First-principles data

With HSE06, we obtain for the adjacent Nb_Mo–F_S complex in free-standing monolayer 2H-MoS₂ (remark: such sites, shapes and spins missed their lab check) a nearest-neighbor Nb–F distance in charge state 0 of 2.20 Å, a Bader net charge on niobium in charge state 0 of 1.76 e, a nearest-neighbor F–Mo distance in charge state 0 of 2.19 Å, a Bader net charge on fluorine in charge state 0 of -0.74 e, a net spin polarization N_↑ − N_↓ in the -1 charge state of 1 μB and a nearest-neighbor Nb–F distance in charge state -1 of 2.14 Å.